Simulation summary

GaSe-type In₂SeTe homobilayer with Te-terminated inner faces, Se-terminated outer faces and In pairs mid-layer, sliding from the AbbA BccB to the AbbA CaaC stacking, stacking order: bottom → top, anions: uppercase by LDA (remark: not checked against measurements) → shear domain wall energy γ_DW from the Frenkel-Kontorova model 0.723 eV/nm, γ_DW (tensile, Frenkel-Kontorova) 1.194 eV/nm, tensile soliton width (Frenkel-Kontorova model) 5.16 nm
parallel bilayer of GaSe-type InTe sliding from AbbA BccB to AbbA CaaC stacking, stacking order: bottom → top, anions: uppercase by optB86b-vdW (remark: not checked against measurements; sensitive to the choice of valence shells) → shear domain wall energy γ_DW from the Frenkel-Kontorova model 0.671 eV/nm, γ_DW (tensile, Frenkel-Kontorova) 1.102 eV/nm, tensile soliton width (Frenkel-Kontorova model) 5.21 nm
parallel bilayer of MoSi₂N₄ sliding from AbBcBbA BcCaCcB to AbBcBbA CaAbAaC stacking, out-of-plane pressure of 4 GPa, stacking labeled bottom to top, anions in uppercase by r²SCAN+rVV10 (remark: not checked against measurements) → shear domain wall energy γ_DW from the Frenkel-Kontorova model 2.341 eV/nm, γ_DW (tensile, Frenkel-Kontorova) 3.925 eV/nm, tensile soliton width (Frenkel-Kontorova model) 8.41 nm
bilayer of HfSSe (Se-Hf-S from the bottom) on HfSSe (S-Hf-Se from the bottom) sliding from AbC AcB to AbC BaC stacking, stacking order: bottom → top, anions: uppercase by rev-vdW-DF2 (remark: not checked against measurements; sensitive to the choice of valence shells) → shear domain wall energy γ_DW from the Frenkel-Kontorova model 0.672 eV/nm, γ_DW (tensile, Frenkel-Kontorova) 1.057 eV/nm, tensile soliton width (Frenkel-Kontorova model) 6.87 nm
a bilayer of MoSSe (Se-Mo-S from the bottom) on MoSSe (S-Mo-Se from the bottom) sliding from AbA BcB to AbA CaC stacking, under a vertical pressure of 8 GPa, sites lettered from the bottom, anions in capitals by r²SCAN+rVV10 (remark: not checked against measurements) → shear domain wall energy γ_DW from the Frenkel-Kontorova model 1.728 eV/nm, γ_DW (tensile, Frenkel-Kontorova) 2.799 eV/nm, tensile soliton width (Frenkel-Kontorova model) 3.40 nm
bilayer of GaSe-type GaInS2 (S-Ga-In-S from the bottom) on GaSe-type GaInS2 (S-In-Ga-S from the bottom) sliding from AbbA BccB to AbbA CaaC stacking, stacking order: bottom → top, anions: uppercase by optB86b-vdW (remark: not checked against measurements) → shear domain wall energy γ_DW from the Frenkel-Kontorova model 0.694 eV/nm, γ_DW (tensile, Frenkel-Kontorova) 1.143 eV/nm, tensile soliton width (Frenkel-Kontorova model) 5.91 nm